DFT results

compound  case  theory  remark  result
isolated slab with 8 metal-atom layers built from bulk ferroelectric Pca21 HfO2 in the (011) orientation  polar axis [001], adsorbed species: OH⁻ (positive face) and H⁺ (negative face), 1 each per 37 Å²  r²SCAN+rVV10  not checked against measurements  ECoN in cation layer 1 (numbered from the positive face of the polarization) 5.6; ECoN in cation layer 2 (numbered from the positive face of the polarization) 6.5; ECoN in cation layer 3 (numbered from the positive face of the polarization) 6.8; ECoN in cation layer 4 (numbered from the positive face of the polarization) 6.7; ECoN in cation layer 5 (numbered from the positive face of the polarization) 6.8; ECoN in cation layer 6 (numbered from the positive face of the polarization) 6.7
unsupported 6-cation-layer ZrO2 (110) slab cleaved from the tetragonal P42/nmc phase  planes indexed using lattice constants 3.6, 3.6, 5.2 Å, after adsorption of 1 HCl on each face of the 26 Å² cell  r²SCAN+rVV10  not checked against measurements; the film left that phase as it relaxed, and what it became depends on the search  ECN of cation layer 1 from each surface, averaged over the two sides 5.9; ECN of cation layer 2 from each surface, averaged over the two sides 6.5; ECN of cation layer 3 from each surface, averaged over the two sides 6.6
substrate-free Hf0.5Zr0.5O2 film 4 cation layers thick, cut parallel to the (001) plane of the monoclinic P21/c crystal  clean slab, Hf planes alternating with Zr planes, in-plane lattice optimized, areas referred to the as-cut slab  r²SCAN+rVV10  not checked against measurements; the film left that phase as it relaxed, and what it became depends on the search  ECN of cation layer 1 from each surface, averaged over the two sides 5.1; ECN of cation layer 2 from each surface, averaged over the two sides 6.2
4-cation-layer free-standing (0001) slab of hexagonal wurtzite GaN (P63mc)  2×2 surface unit cell, area 35 Å², 3 F⁻ added to the positively charged face and an equal number of H⁺ to the negatively charged face  r²SCAN+rVV10  not checked against measurements  ECoN in cation layer 1 (numbered from the positive face of the polarization) 4.2; ECoN in cation layer 2 (numbered from the positive face of the polarization) 4.0; ECoN in cation layer 3 (numbered from the positive face of the polarization) 4.0; ECoN in cation layer 4 (numbered from the positive face of the polarization) 4.0